Computed values

Q: What does DFT (r2SCAN) give for Cr$_{2}$YCsO$_{8}$ (P-3m1)?
A: The formation energy is -2.42 eV per atom.

Q: What does r2SCAN+rVV10 give for CsAuPuS3 (Cmcm)?
A: The formation energy is -1.40 eV per atom.

Task: estimate the DFT (r2SCAN) result for Ni$_{4}$MgSr$_{2}$Ge$_{3}$ (P-4m2).
Answer: formation energy -0.40 eV per atom

Q: What does r2SCAN+rVV10 give for YC (C2/m)?
A: The formation energy is -0.37 eV per atom.

Q: What does DFT (r2SCAN) give for Mg5ZrIr6 (Cmmm)?
A: The formation energy is -0.51 eV per atom.

Q: What does r2SCAN+rVV10 give for Tl2GeSe2S (C2/m)?
A: The formation energy is -0.46 eV per atom.

Q: What does DFT (r2SCAN) give for AgSn(SO4)2 (R-3)?
A: The formation energy is -1.23 eV per atom.

Task: estimate the r2SCAN+rVV10 result for Cu2MgSnTe4 (I-42m).
Answer: formation energy -0.36 eV per atom